First-principles data

According to GGA-PBEsol, tetragonal ErNi₂Si₂ (space group I4/mmm) has a D(E) averaged from about 0.2 eV below to about 0.2 eV above EF of 1.474 states/eV per atom, a spin polarisation near the Fermi level of -54.34 % and a largest local spin magnetic moment μ_spin of 2.585 Bohr magnetons.

According to GGA-PBE, cubic VRuSi (space group F4̄3m) has a D(E) averaged from about 0.2 eV below to about 0.2 eV above EF of 1.554 states/eV per atom, an average Fermi velocity of 2.197 10⁵ m/s, a Voigt–Reuss–Hill shear modulus of 35.17 GPa, an E_VRH of 99.13 GPa, an elastic tensor component C11 of 216.7 GPa and an elastic tensor component C12 of 165.0 GPa.